When defect chalcopyrite CdGa2Se4 (I-4, no. 82) (at a temperature of 600 K) is calculated with r2SCAN+rVV10, the lattice thermal conductivity κL of an individual 100 nm crystallite along the a axis is 1.4 W m-1 K-1, the b-axis lattice thermal conductivity of a single 100 nm grain is 1.4 W m-1 K-1 and the intragranular κ_lat along the c axis (grain size 100 nm) is 1.6 W m-1 K-1.